Simulation summary

formula & space group & system & functional & electron band mass [m0] \\
\hline
MgSiO3 & R3c & +1.2% biaxial strain in the (0001) plane & r2SCAN & 0.42 \\
YSc$_6$InN$_8$ & C2/m & - & PBE & 0.28 \\